DFT results

compound  space group  case  functional  remark  result
Ir  Fm-3m  H-N pair (interstitial H and interstitial N), 108-site supercell, 2.20 Å apart, sharing no host neighbours, H beside 3 Ir, N beside 4 Ir  PBEsol on rescaled r2SCAN geometries  not checked against measurements  E$_{bind}$ (> 0 attractive, < 0 repulsive) 0.021 eV
hexagonal elemental ruthenium  P6$_{3}$/mmc, hexagonal  interstitial-interstitial B–H complex, supercell of 96 sites, d(B–H) = 5.15 Å, no host neighbors in common, CN(B–Ru) = 6, CN(H–Ru) = 6  r2SCAN meta-GGA  not checked against measurements  E$_{bind}$ (> 0 attractive, < 0 repulsive) -0.005 eV
cubic aluminium  Fm$\bar{3}$m, cubic  Cu–Cu solute pair (both atoms on Al lattice sites), 108-site cell, d$_{pair}$ = 2.89 Å, site-to-site distance 2.82 Å, 4 host neighbors in common  PBEsol on rescaled r2SCAN geometries  the same calculation in r2SCAN missed its lab check on indium's pairs in Cu and Ag; may not be converged with the k-mesh  E$_{bind}$ (> 0 attractive, < 0 repulsive) 0.048 eV
cubic cobalt metal  Fm$\bar{3}$m, cubic  interstitial-interstitial N–O complex, 108-site supercell, pair separation 3.65 Å, 1 common host neighbor, N coordinated by 6 Co and O by 6 Co  RPBE on rescaled r2SCAN geometries  not checked against measurements  E$_{bind}$ (> 0 attractive, < 0 repulsive) -0.026 eV
Rh  Fm-3m  C-H pair (interstitial C and interstitial H), 108-site supercell  r2SCAN meta-GGA  not checked against measurements  binding energy of the lowest-energy configuration found (positive = attractive) -0.014 eV
cubic copper  Fm$\bar{3}$m, cubic  Co_Cu-H_i pair, 3.99 Å pair in a 108-site cell, 1 host atom common to both first shells, H–Cu coordination number 6  RPBE on rescaled r2SCAN geometries  not checked against measurements  E$_{bind}$ (> 0 attractive, < 0 repulsive) 0.018 eV
cubic molybdenum  Im$\bar{3}$m, cubic  pair of substitutional Ru and Cl atoms on the Mo sublattice, supercell of 108 sites, pair 3.06 Å apart on sites 2.73 Å apart, no host atom adjacent to both  PBEsol on rescaled r2SCAN geometries  the same calculation in r2SCAN missed its lab check on indium's pairs in Cu and Ag  E$_{bind}$ (> 0 attractive, < 0 repulsive) 0.327 eV
cubic ruthenium monoaluminide  Pm$\bar{3}$m, cubic  Si_Al-O_i pair, CsCl-type structure, 108-site supercell, separation 3.36 Å, no shared host neighbours, O with 2 Al neighbours  RPBE on rescaled r2SCAN geometries  not checked against measurements  E$_{bind}$ (> 0 attractive, < 0 repulsive) -0.059 eV
CuAl2  I4/mcm  Mn-Mn pair (Mn on Cu's site), θ phase structure, 96-site supercell, 4.31 Å apart, on lattice sites 4.24 Å apart, sharing 2 host neighbours, antiparallel moments  r2SCAN meta-GGA  not checked against measurements; the functionals find different magnetic states  E$_{bind}$ (> 0 attractive, < 0 repulsive) -0.048 eV